Relaxed structures from a DFT study of F on O's site next to N on O's site in La2O3 (P-3m1); at a 6-fold site of O and a 4-fold site of O

They can include metastable forms, forms that only their symmetry keeps from distorting, and reference structures, such as a clean host or a free molecule. Many lattices were held, and may come from another functional. Learned potentials proposed many of the starting structures, and made any amorphous part.

A supercell with the defect (1 F, 28 La, 1 N and 40 O atoms, charge -2), relaxed in r2SCAN:
70
Lattice="9.8381 -3.408 0 1.9676 -10.224 -6.127 -1.9676 10.224 -6.127" pbc="T T T"
La 1.952 -1.144 -10.758
La 7.858 -4.595 -10.739
La 5.984 -1.074 -10.689
La -0.068 2.315 -10.602
O 9.832 -5.7 -10.074
O 7.867 -2.392 -10.137
O 3.949 -2.249 -10.127
O 1.984 1.112 -10.119
O 5.789 1.22 -10.124
O 3.92 -4.549 -8.362
O 5.921 -7.956 -8.33
O 9.867 -7.974 -8.312
O 7.858 -4.562 -8.289
O 1.94 -1.185 -8.311
O 5.782 -1.18 -8.276
O 7.819 2.408 -8.256
N 0.123 2.235 -8.164
O 3.926 2.31 -8.237
La 5.894 -5.68 -7.66
La 7.888 -2.18 -7.698
La 1.992 1.065 -7.681
La 5.964 1.096 -7.689
La -0.126 4.498 -7.712
La 3.997 4.584 -7.669
La 7.881 -9.098 -7.603
La 1.987 -5.691 -7.635
La 9.817 -5.708 -7.628
La 3.911 -2.308 -7.635
O 5.882 -10.177 -6.193
O 9.822 -10.209 -6.152
O 3.98 -6.773 -6.21
O 7.855 -6.804 -6.181
O 2.006 -3.416 -6.16
O 3.965 6.788 -6.158
O 5.83 -3.433 -6.086
O 7.791 0.016 -6.083
F 2.071 3.423 -6.074
O 5.901 3.397 -6.055
O -0.011 6.926 -6.079
O 9.836 -3.513 -6.027
O 3.976 -0.053 -6.016
La 7.906 -4.549 -4.658
La 9.833 -8.023 -4.566
La 5.853 -7.925 -4.615
La 3.973 -4.505 -4.591
La 1.963 -1.129 -4.623
La 5.886 -1.144 -4.622
La -0.067 2.225 -4.647
La 4.018 2.218 -4.612
La 7.884 2.266 -4.639
La 1.973 5.765 -4.638
O 0.05 4.514 -4.064
O 9.851 -5.687 -3.964
O 2.063 -5.597 -3.995
O 7.874 -2.285 -3.959
O 1.959 1.189 -4.023
O 3.888 4.513 -4.003
O 5.934 -5.666 -3.943
O 3.934 -2.27 -3.897
O 5.929 1.129 -3.916
O 7.889 -4.524 -2.187
O 1.989 -1.08 -2.198
O -0.011 2.273 -2.201
O 3.945 -4.576 -2.067
O 5.905 -1.145 -2.149
La 9.875 -5.619 -1.513
La 3.943 -2.264 -1.48
La 7.88 -2.264 -1.469
La 1.972 1.166 -1.504
O 0.014 -0.024 -0.056

A supercell with the defect (1 F, 28 La, 1 N and 40 O atoms, charge -2), relaxed in HSE06:
70
Lattice="9.8381 -3.408 0 1.9676 -10.224 -6.127 -1.9676 10.224 -6.127" pbc="T T T"
La 1.951 -1.151 -10.752
La 7.86 -4.61 -10.726
La 6 -1.061 -10.665
La -0.091 2.317 -10.582
O 9.833 -5.708 -10.061
O 7.853 -2.405 -10.142
O 3.946 -2.254 -10.123
O 1.981 1.111 -10.126
O 5.77 1.226 -10.14
O 3.918 -4.548 -8.367
O 5.927 -7.959 -8.336
O 9.874 -7.981 -8.309
O 7.863 -4.558 -8.283
O 1.939 -1.186 -8.312
O 5.763 -1.178 -8.268
N 0.133 2.226 -8.157
O 3.926 2.311 -8.247
O 7.823 2.424 -8.248
La 5.897 -5.684 -7.664
La 7.88 -2.154 -7.716
La 2 1.063 -7.704
La 5.981 1.092 -7.708
La -0.147 4.484 -7.74
La 3.989 4.59 -7.687
La 7.875 -9.1 -7.607
La 1.993 -5.691 -7.643
La 9.812 -5.713 -7.631
La 3.899 -2.318 -7.639
O 5.869 -10.172 -6.218
O 3.999 -6.774 -6.238
O 7.85 -6.797 -6.197
O 2.024 -3.417 -6.176
O 3.959 6.761 -6.175
O 9.808 -10.214 -6.143
O 5.802 -3.423 -6.081
O 7.78 0.025 -6.094
F 2.101 3.427 -6.061
O -0.005 6.949 -6.068
O 9.848 -3.52 -5.992
O 3.966 -0.05 -5.987
O 5.897 3.4 -6.03
La 7.918 -4.55 -4.656
La 5.843 -7.917 -4.61
La 3.978 -4.494 -4.588
La 1.96 -1.118 -4.615
La 5.874 -1.142 -4.617
La -0.064 2.215 -4.629
La 4.024 2.218 -4.601
La 7.883 2.265 -4.629
La 1.977 5.767 -4.626
La 9.831 -8.045 -4.548
O 0.045 4.511 -4.064
O 5.933 -5.66 -3.951
O 9.85 -5.692 -3.965
O 2.07 -5.597 -4.013
O 7.867 -2.279 -3.964
O 1.957 1.197 -4.005
O 3.891 4.519 -3.985
O 3.93 -2.27 -3.89
O 5.935 1.124 -3.909
O 7.885 -4.522 -2.2
O 1.987 -1.08 -2.204
O 5.909 -1.149 -2.15
O -0.022 2.273 -2.195
O 3.941 -4.572 -2.082
La 9.873 -5.604 -1.525
La 3.937 -2.263 -1.487
La 7.872 -2.272 -1.478
La 1.979 1.169 -1.509
O 9.841 -3.456 -0.064

A supercell with the defect (1 F, 28 La, 1 N and 40 O atoms, charge -2), relaxed in PBEsol:
70
Lattice="9.8381 -3.408 0 1.9676 -10.224 -6.127 -1.9676 10.224 -6.127" pbc="T T T"
La 1.944 -1.155 -10.753
La 7.854 -4.594 -10.727
La 5.968 -1.075 -10.689
La -0.071 2.304 -10.613
O 9.826 -5.702 -10.063
O 7.862 -2.38 -10.12
O 3.951 -2.245 -10.116
O 1.982 1.112 -10.126
O 5.81 1.215 -10.098
O 3.924 -4.545 -8.362
O 5.928 -7.956 -8.33
O 9.861 -7.973 -8.312
O 7.862 -4.561 -8.282
O 1.933 -1.172 -8.316
O 5.795 -1.165 -8.282
O 3.922 2.312 -8.256
O 7.811 2.391 -8.276
N 0.1 2.24 -8.211
La 5.891 -5.685 -7.66
La 7.887 -2.188 -7.698
La 1.986 1.074 -7.71
La 5.954 1.107 -7.68
La -0.12 4.504 -7.729
La 3.992 4.592 -7.688
La 7.888 -9.111 -7.612
La 1.993 -5.685 -7.647
La 9.822 -5.715 -7.637
La 3.914 -2.302 -7.642
O 5.895 -10.174 -6.189
O 3.996 -6.772 -6.232
O 7.873 -6.811 -6.165
O 2.011 -3.417 -6.173
O 3.962 6.772 -6.164
O 9.788 -10.219 -6.14
O 5.811 -3.422 -6.079
O 7.807 0.019 -6.094
F 2.07 3.43 -6.082
O -0.012 6.933 -6.079
O 9.832 -3.494 -6.011
O 3.972 -0.04 -6.009
O 5.893 3.388 -6.043
La 7.906 -4.547 -4.65
La 9.824 -8.005 -4.575
La 5.866 -7.933 -4.61
La 3.963 -4.502 -4.593
La 1.961 -1.112 -4.617
La 5.877 -1.147 -4.615
La -0.077 2.227 -4.621
La 4.019 2.22 -4.596
La 7.881 2.26 -4.625
La 1.975 5.766 -4.618
O 5.931 -5.67 -3.951
O 9.854 -5.683 -3.962
O 2.045 -5.615 -4
O 1.958 1.194 -4.001
O 0.057 4.516 -4.04
O 3.891 4.515 -3.984
O 3.928 -2.265 -3.898
O 7.871 -2.29 -3.949
O 5.931 1.127 -3.914
O 7.891 -4.533 -2.197
O 5.892 -1.156 -2.159
O 1.984 -1.074 -2.201
O -0.014 2.267 -2.19
O 3.937 -4.58 -2.096
La 9.881 -5.623 -1.523
La 3.937 -2.268 -1.496
La 7.872 -2.269 -1.48
La 1.981 1.169 -1.511
O 9.841 -3.461 -0.053

A supercell with the defect (1 F, 28 La, 1 N and 40 O atoms, charge -2), relaxed in RPBE:
70
Lattice="9.8381 -3.408 0 1.9676 -10.224 -6.127 -1.9676 10.224 -6.127" pbc="T T T"
La 1.952 -1.146 -10.76
La 7.858 -4.6 -10.738
La 5.988 -1.07 -10.688
La -0.073 2.315 -10.606
O 9.833 -5.701 -10.071
O 7.863 -2.394 -10.135
O 3.949 -2.247 -10.126
O 1.983 1.11 -10.126
O 5.787 1.22 -10.118
O 3.924 -4.545 -8.358
O 5.924 -7.958 -8.329
O 9.87 -7.974 -8.308
O 7.859 -4.562 -8.282
O 1.941 -1.183 -8.309
O 5.784 -1.178 -8.276
O 7.823 2.409 -8.262
N 0.12 2.235 -8.186
O 3.924 2.309 -8.236
La 5.896 -5.683 -7.657
La 7.892 -2.173 -7.699
La 1.986 1.067 -7.687
La 5.966 1.098 -7.687
La -0.129 4.493 -7.719
La 3.996 4.586 -7.674
La 7.882 -9.1 -7.601
La 1.989 -5.689 -7.63
La 9.818 -5.711 -7.625
La 3.91 -2.306 -7.63
O 5.885 -10.177 -6.194
O 3.984 -6.774 -6.213
O 7.856 -6.807 -6.182
O 2.009 -3.416 -6.165
O 3.964 6.782 -6.161
O 9.817 -10.21 -6.147
O 5.829 -3.429 -6.08
O 7.802 0.015 -6.087
F 2.059 3.422 -6.079
O 5.902 3.397 -6.054
O -0.01 6.924 -6.075
O 9.839 -3.499 -6.028
O 3.975 -0.05 -6.014
La 7.907 -4.547 -4.665
La 9.831 -8.026 -4.569
La 5.853 -7.926 -4.618
La 3.974 -4.504 -4.596
La 1.964 -1.124 -4.624
La 5.886 -1.147 -4.625
La -0.068 2.225 -4.641
La 4.022 2.215 -4.611
La 7.889 2.265 -4.64
La 1.973 5.768 -4.634
O 0.051 4.516 -4.056
O 9.853 -5.686 -3.972
O 2.06 -5.596 -3.999
O 7.871 -2.285 -3.959
O 1.96 1.191 -4.017
O 3.888 4.513 -4.001
O 5.936 -5.666 -3.949
O 3.932 -2.27 -3.899
O 5.934 1.126 -3.919
O 7.889 -4.524 -2.19
O 1.99 -1.082 -2.195
O -0.012 2.273 -2.193
O 3.944 -4.575 -2.073
O 5.906 -1.149 -2.148
La 9.874 -5.616 -1.513
La 3.944 -2.266 -1.478
La 7.879 -2.266 -1.464
La 1.974 1.167 -1.5
O 0.011 -0.03 -0.058
